[vdW-DF2] cotunnite-type MnF2, (001) facet, film thickness 10.3 Å (remark: not the ground state): electron affinity χ = 4.24 eV
[hybrid DFT (HSE06)] Li1 Pd1 Sc1 Sn1 (F-43m), (110) facet, film thickness 4.6 Å: electron affinity χ = 2.65 eV
[DFT (PBEsol)] Ge1 O1 Se2 Sr1 (P212121), (100) facet, film thickness 9.3 Å: electron affinity χ = 3.65 eV
[HISS] Ba2Cu2O3, (100) film, about 13 Å thick (on the ordered crystal's own axes), with Pb for the outermost Ba: electron affinity χ = 3.16 eV